DFT results

Calculations on substitutional O paired with substitutional Sn in cubic diamond (carbon) (charge +1, spin 1/2, about Cs symmetry, nucleus: C with 4 C at 1.51 to 1.56 Å, 1.51 Å from the atom with the most spin) with PBEsol on HSE06 geometries yield a ¹³C Fermi contact term a of -11.9 MHz, a b(¹³C) (where A∥ = a + 2b) of -0.94 MHz and a net unpaired spin inside the atomic Voronoi polyhedron of -0.001 electrons.